| Compound | Symmetry | Case | Method | Remark | Result |
|---|---|---|---|---|---|
| Ca2InGa3Al4 | P-4m2 | - | HSEsol | - | density of states N(E) averaged over approximately EF ± 0.4 eV 0.229 states/eV per atom |
| Ba4PdP2 | I-42d | Pd-site Co, site fraction 1/4 | LDA | doubtful: it includes the strain energy of another functional's geometry | energy of substitution 3.28 eV |
| Pd3PtSi8 | C2/m | - | HSE06 | doubtful: the k-mesh, or the interpolation on it, may be too coarse | density of states N(E) averaged over approximately EF ± 0.4 eV 0.263 states/eV per atom |
| Ga2SeS | - | sheet | vdW-DF2 | - | VBM depth below vacuum 6.30 eV |
| Mg5Zn3O8 | F222 | - | r2SCAN | - | a 5.975 angstrom; b-axis length 8.469 angstrom; c-axis lattice parameter 11.96 angstrom |
| MgIr2Sn2 | P-3m1 | (0001) slab, 10.8 Å thick layer | HSE06 | - | density of states N(E) averaged over approximately EF ± 0.2 eV 0.391 states/eV per atom |
| VTaC2 | - | (100)-cut slab, thickness ≈ 13 Å | PBEsol | - | density of states N(E) averaged over approximately EF ± 0.2 eV 0.433 states/eV per atom |
| LaTeO4F | C2/m | - | LDA | - | calculated smallest direct gap 3.081 eV |